First-principles data

Ba2SrCaPd in P4/mmm / r2SCAN meta-GGA / wavelength of the dip in reflectivity: 470 nm / R at the reflectance dip: 32 %
Ca6CuAg5 in Cmmm / r2SCAN meta-GGA / wavelength of the dip in reflectivity: 720 nm / R at the reflectance dip: 59 %